DFT results

crystal, symmetry, functional, result
scandium vanadium oxide (ScV2O4), I41/amd, "Meep, on r2SCAN+U with the gap of HSE06", wire grid's extinction ratio at 365 nm 3.9 dB; wire grid's transmittance at 365 nm 86 %
Hf-Ta-Pt compound HfTaPt6, P63/mmc, r2SCAN meta-GGA, density 20.05 g/cm³; energy above competing phases 28 meV/atom; cohesive energy 6.98 eV/atom; states at Fermi level 0.37 per eV per atom